First-principles data

When a 2D sheet of hafnium(IV) sulfide (HfS₂) is calculated with HSE06 hybrid DFT, the valence band maximum below the vacuum level is 6.84 eV.